First-principles data

r2SCAN on r2SCAN+rVV10 geometries predicts that a Cl atom (bonded to Mo) of intact adsorbed MoO2Cl2 on clean AlN(10-10) slab (adsorption density 1.08 nm⁻²) (remark: partly dissociated, with a bond stretched by over 18%; at best metastable, as a reacted form is lower) has an initial-state Bader charge of Cl (no core hole) of -0.47 e. r2SCAN on r2SCAN+rVV10 geometries gives a surface Cl atom (bonded to Hf of the adsorbate; 0.9 Å below the adsorbate-free surface's top heavy atom) beside reacted Hf(OMe)4 (turned into C4H12Cl2HfO4 (with Cl2 from the slab, on Si)) on dimerized Si(100) (2×1) with a monolayer of Cl, one on each dimer atom (adsorption density 0.85 nm⁻²) (remark: other products may be lower) an initial-state Bader charge of Cl (no core hole) of -0.70 e and a Cl Bader charge (core-hole state, incl. hole charge) of -0.03 e. r²SCAN predicts that an extra Cl atom in amorphous MoN (in one cell, at the highest saddle of the easiest endless path, with nearby atoms Mo 2.24, Mo 2.32, Mo 2.41, Mo 2.43, N 2.44, N 2.47, N 2.56 Å away) (remark: a learned potential made the glass) has a Cl net atomic charge (Bader partitioning) of -0.60 e, an est. partial vol. of Cl of 9.9 Å^3 and a max. displacement u_max of the host atoms (reached by N) of 0.58 Å. r2SCAN on r2SCAN+rVV10 geometries gives a Cl atom (bonded to Ta, and to Hf of the surface; Cl-Ta 2.53 Å, Cl-surface Hf 2.89 Å) of intact adsorbed TaCl5 on hydroxylated monoclinic HfO2(-111) surface (2.3 terminal OH/nm², 2.3 bridging OH/nm²) (adsorption density 0.76 nm⁻²) (remark: a bond of the surface opens) an initial-state Bader charge of Cl (no core hole) of -0.66 e, a Cl Bader charge (core-hole state, incl. hole charge) of 0.02 e and a gain in QTAIM electron population of the adsorbate due to the core hole (exaggerates the charge transfer) of 0.16.